monoclinic hafnium oxide in P2₁/c, substitutional aluminum impurity at the hafnium site complexed with a substitutional sulfur impurity at the oxygen site, charge -1, on the O site with 4 Hf at 2.14 to 2.25 Å by DFT-r2SCAN (remark: such values missed their lab check) → initial-state ΔBE(O 1s) vs. defect-free crystal (single atom at r = 3.3 Å from defect center) -0.16 eV, initial-state ΔBE(O 1s) vs. defect-free crystal (single atom at r = 3.7 Å from defect center) -0.27 eV, initial-state ΔBE(O 1s) vs. defect-free crystal (single atom at r = 3.8 Å from defect center) -0.27 eV, initial-state ΔBE(O 1s) vs. defect-free crystal (single atom at r = 4.0 Å from defect center) -0.15 eV, initial-state ΔBE(O 1s) vs. defect-free crystal (single atom at r = 5.2 Å from defect center) -0.33 eV